V_As+H near the interface of Al2O3 and In-terminated InAs(001), 2.0 Å into InAs from interface 1 (cation-terminated top (001) face of InAs, in contact with Al2O3) | TASK (remark: one site in one model; one charge is only metastable; the passivant doesn't stay bonded at the defect; includes a wider rearrangement of the stack; its depth differs with its charge; the same calculation in HSE06 missed its lab check) | thermodynamic charge transition level ε(-1/-2) referenced to the InAs valence band maximum: -0.34 eV
In-site vacancy near the interface of HfO2 atop In-terminated InAs(001), InAs side of interface 2 between the lower cation-terminated InAs(001) surface and HfO2, depth 1.0 Å, site bonded to 2 As and 2 O | TASK (remark: one site in one model; a metastable level in HSE06; the defect moves or rebonds away from this site; the same calculation in HSE06 missed its lab check) | thermodynamic charge transition level ε(+3/+2) referenced to the InAs valence band maximum: 0.28 eV